Calculated properties

Zr4PdAg intermetallic (P4/mmm), (110) facet, t_film = 9.3 Å by r2SCAN+SOC => vacuum work function 3.66 eV
MnSbTe (P21/c), (001) surface, 5.9 Å film by BEEF-vdW => vacuum work function 4.60 eV
FeCu8 intermetallic (I4/mmm), (110) facet, t_film = 10.7 Å by HSE06 (remark: not the ground state) => vacuum work function 4.30 eV
LaIrAl3, (100) film, about 9 Å thick by HSE06 => vacuum work function 3.85 eV
Sn3Ge4C (P3m1), (11-20) surface, 10.1 Å film by HISS => vacuum work function 4.77 eV
Mg4Pt2GaGe, (11-20) film, about 11 Å thick (on the ordered crystal's own axes) by PBEsol => vacuum work function 4.26 eV
Nb4W3 intermetallic (R-3m), (0001) facet, t_film = 19.4 Å by HSE06 => vacuum work function 4.10 eV
sodium calcium bismuth hydride NaCa3Bi2H (Immm), (100) facet, t_film = 11.5 Å by HISS+SOC => vacuum work function 3.30 eV
magnesium nickel hydride MgNi2H3 (Cmce), (110) facet, t_film = 4.0 Å by r2SCAN+rVV10 => vacuum work function 3.51 eV
hafnium zirconium carbide Hf2ZrC3 (I4/mmm), (110) facet, t_film = 9.3 Å by PBEsol => vacuum work function 4.07 eV
V2CS2 (P-3m1), freestanding sheet, 3L by HSE06+D3(BJ) => vacuum work function 5.57 eV
calcium rhodium nickel silicide CaRhNiSi2 (I-4m2), (100) facet, t_film = 5.9 Å by MS-B86bl => vacuum work function 3.88 eV
strontium iridium arsenide SrIr2As2 (I4/mmm), (100) facet, t_film = 4.0 Å by LDA => vacuum work function 4.63 eV
manganese cobalt gallium carbide Mn2Co4Ga2C (I4/mmm), (101) facet, t_film = 8.4 Å by PBEsol => vacuum work function 4.94 eV
BaAuGe, (11-20) film, about 9 Å thick (on the ordered crystal's own axes), with La for the outermost Ba by r²SCAN => vacuum work function 3.70 eV
lanthanum gold gallium silicide LaAu2GaSi (P4/nmm), (100) facet, t_film = 8.7 Å by HSE06 => vacuum work function 4.19 eV
Nb2CuCS2 (P3m1), (11-20) facet, t_film = 8.3 Å by r²SCAN => vacuum work function 4.57 eV
Nb8Rh (I4/mmm), (110) surface, 6.8 Å film by r²SCAN => vacuum work function 4.61 eV
Pd5Ag intermetallic (Cmmm), (010) facet, t_film = 5.9 Å by HSE06 => vacuum work function 5.25 eV
MgVRu2 intermetallic (P4/mmm), (110) facet, t_film = 8.4 Å by optB88-vdW => vacuum work function 4.29 eV
NiTe (nickel(II) telluride) (I4/m), (100) facet, t_film = 13.6 Å by PBEsol => vacuum work function 4.51 eV
LaIrGe, (001) film, about 10 Å thick (on the ordered crystal's own axes), with Y for the outermost La by LDA => vacuum work function 4.09 eV
Y3Ag8 (C2/m), (110) surface, 7.6 Å film by r²SCAN (remark: doubtful: the cells may differ in a second way, such as a distortion that only some of them made, so their differences needn't come from the stated change) => vacuum work function 3.76 eV
TiNb2C2 (C2/c), (110) surface, 8.9 Å film by PBEsol => vacuum work function 3.64 eV